Computed values

Si(111), with one H on each top Si atom, after adsorbing 5.2 HF per nm², 1.15 nm² cell | HSE06//r2SCAN+rVV10 (remark: a rebuilt layer, which a real surface needn't reach; r2SCAN+rVV10 missed its lab check on level shifts) | HOMO level of the slab's upper half relative to vacuum: -6.21 eV | conduction band minimum of the slab's upper half relative to vacuum: -4.31 eV
4H-SiC(0001):H (one H per top Si atom) following adsorption of 3.1 HCl per square nanometre, surface unit cell of 0.98 nm² | r2SCAN+rVV10 (remark: a rebuilt layer, which a real surface needn't reach; on the hexagonally stacked one of this polytype's two terraces; this method missed its lab check on level shifts) | HOMO level of the slab's upper half relative to vacuum: -6.15 eV | conduction band minimum of the slab's upper half relative to vacuum: -3.46 eV
initially bare amorphous HfO2, after adsorbing 5.0 HBr per nm², 1.20 nm² cell | r2SCAN+rVV10 (remark: a rebuilt layer, which a real surface needn't reach; one patch of a glass that a learned potential made) | HOMO level of the slab's upper half relative to vacuum: -7.20 eV | conduction band minimum of the slab's upper half relative to vacuum: -3.23 eV
initially bare wurtzite ZnO(10-10) with 1.5 × 10¹⁴ O cm⁻² each replaced by 2 Cl, surface unit cell of 1.34 nm² | HSE06//r2SCAN+rVV10 | HOMO level of the slab's upper half relative to vacuum: -7.49 eV | conduction band minimum of the slab's upper half relative to vacuum: -4.73 eV
(001) surface of anatase TiO2, initially bare, after O→S exchange of 1.6 per square nanometre, surface unit cell of 1.28 nm² | HSE06//r2SCAN+rVV10 (remark: the starting surface has a lower form) | HOMO level of the slab's upper half relative to vacuum: -6.61 eV | conduction band minimum of the slab's upper half relative to vacuum: -4.76 eV
a-Si3N4 with F and NH in a rearranged structure, after HF adsorption at 6.9 per nm², surface unit cell of 1.16 nm² | r2SCAN+rVV10 (remark: a rebuilt layer, which a real surface needn't reach; one patch of a glass that a learned potential made) | HOMO level of the slab's upper half relative to vacuum: -6.49 eV | conduction band minimum of the slab's upper half relative to vacuum: -1.53 eV
a-Si2N2O surface with 1.7 NH2, 3.4 OH and 3.4 NH per nm², after 3.4 HF per nm² have adsorbed, surface unit cell of 1.18 nm² | r2SCAN+rVV10 (remark: a rebuilt layer, which a real surface needn't reach; one patch of a glass that a learned potential made; the starting surface has a lower form) | HOMO level of the slab's upper half relative to vacuum: -5.67 eV | conduction band minimum of the slab's upper half relative to vacuum: -0.73 eV
α-quartz SiO2(10-10) with 7.6 vicinal silanols per nm², after adsorbing 0.8 HCl per nm², surface unit cell of 1.31 nm² | HSE06//r2SCAN+rVV10 | HOMO level of the slab's upper half relative to vacuum: -9.16 eV | conduction band minimum of the slab's upper half relative to vacuum: -1.53 eV
initially bare tetragonal SrTiO3(001), TiO2-ended, after replacing 5.0 O per nm² by 2 Cl each, 1.21 nm² cell | HSE06//r2SCAN+rVV10 (remark: a rebuilt layer, which a real surface needn't reach) | HOMO level of the slab's upper half relative to vacuum: -7.80 eV | conduction band minimum of the slab's upper half relative to vacuum: -4.29 eV
initially unpassivated GaAs(110) with oxygen adsorbed to an areal density of 2.2 atoms/nm², surface unit cell of 1.35 nm² | HSE06//r2SCAN+rVV10 (remark: a rebuilt layer, which a real surface needn't reach; r2SCAN+rVV10 missed its lab check on level shifts) | HOMO level of the slab's upper half relative to vacuum: -5.21 eV | conduction band minimum of the slab's upper half relative to vacuum: -3.68 eV
initially bare α-Al2O3(1-102), after replacing 8.2 O per nm² by S, surface unit cell of 1.22 nm² | r2SCAN+rVV10 (remark: a rebuilt layer, which a real surface needn't reach) | HOMO level of the slab's upper half relative to vacuum: -6.89 eV | conduction band minimum of the slab's upper half relative to vacuum: -3.52 eV
GaN(10-10) with one NH2 on each top Ga and one H on each top N, after adsorption of 8.1 HCl per nm², surface unit cell of 0.99 nm² | HSE06//r2SCAN+rVV10 | HOMO level of the slab's upper half relative to vacuum: -7.30 eV | conduction band minimum of the slab's upper half relative to vacuum: -3.93 eV
MgO(111) after fluorination, with 13.1 bridging F/nm², plus 4.4 HF/nm² adsorbed, surface unit cell of 0.92 nm² | r2SCAN+rVV10 (remark: a rebuilt layer, which a real surface needn't reach) | HOMO level of the slab's upper half relative to vacuum: -7.01 eV | conduction band minimum of the slab's upper half relative to vacuum: -1.55 eV
Cl-terminated Ge(100)-(2×1), one Cl per dimer atom, after substituting F for 3.1 Cl per nm², surface unit cell of 1.28 nm² | r2SCAN+rVV10 (remark: this method missed its lab check on level shifts) | HOMO level of the slab's upper half relative to vacuum: -6.72 eV | conduction band minimum of the slab's upper half relative to vacuum: -5.38 eV